DFT results

CsGdSeS (P2/c), 2:2 superlattice
functional: r2SCAN
remark: doubtful: it includes the strain energy of another functional's geometry
formation enthalpy: -2.04 eV/atom